Computed values

Compound & Symmetry & Functional & Volume per atom [Å³ per atom] \\
\hline
TaW$_2$N$_3$ & Pm & rev-vdW-DF2 & 10 \\